formula, space group, case, functional, lowest direct HSE06+G0W0 bandgap with SOC [eV], "excess of the smallest direct quasiparticle bandgap over the fundamental one in one-shot GW from HSE06, with spin–orbit interaction [eV]"
Cd2GaAlAs2S2, "P21, #4", start: HSE06, G₀W₀@HSE06 (with r2SCAN's spin-orbit coupling added), 2.36, 0.00
Rb2MgCl4, "I4/mmm, #139", start: HSE06, G₀W₀@HSE06 (with r2SCAN's spin-orbit coupling added), 8.50, 0.21
K3La2V3O12, C2/c, start: HSE06, G₀W₀@HSE06 (with r2SCAN's spin-orbit coupling added), 6.47, 0.02
HgMo2Te4, "R-3m, #166", start: HSE06, G₀W₀@HSE06 (with r2SCAN's spin-orbit coupling added), 1.33, 0.10
Cs9PTe3, Pm-3m, start: HSE06, G₀W₀@HSE06 (with r2SCAN's spin-orbit coupling added), 1.80, 0.00
BaNb2MoO6, "Cmcm, #63", start: HSE06, G₀W₀@HSE06 (with r2SCAN's spin-orbit coupling added), 2.19, 0.00